Simulation summary

Compound & System & Method & Remark & Isotropic hyperfine interaction constant of the ¹⁷O nucleus [MHz] & ¹⁷O hyperfine principal value (smallest in magnitude) [MHz] & Intermediate-magnitude principal value of the ¹⁷O hyperfine tensor [MHz] & Largest-magnitude principal component of the oxygen-17 hyperfine interaction [MHz] \\
\hline
amorphous InGaZnO4 (cooled at 270 K/ps) & O atom (neighbours Ga at 1.94 Å (which has 4 O), Zn at 2.03 Å (5 O), Ga at 2.04 Å (5 O), Zn at 2.07 Å (4 O); 2.33 Å from the defect) at interstitial H (charge 0; as H on metal; nearest metals Zn at 1.7 Å, In at 2.1 Å, Ga at 2.7 Å, Zn at 2.8 Å and Ga at 3.0 Å) & HSE06 on r2SCAN geometries & a learned potential made the glass; the structure isn't a minimum in HSE06; this form is never the stable one in HSE06 & -29.0 & -6.4 & -6.5 & -74.2 \\